1. AlN(0001̄) covered with H, reaction Zn(C2H5)2(g) + H* → ZnC2H5* + C2H6(g) (exchange with a surface group; the molecule's C atom bonds to the surface group's H atom, and the rest of the molecule stays on the surface) at a surface N atom, H on three top atoms in four, 1.00 nm² cell: r²SCAN+rVV10 TS bond length of the new C-H bond 1.38 angstrom, saddle-point distance R(Zn···C) of the bond broken in the reaction 2.29 angstrom, saddle-point distance R(N···H) of the bond broken in the reaction 1.40 angstrom, lower bound for the imaginary frequency ν‡ at the saddle point 1285 cm-1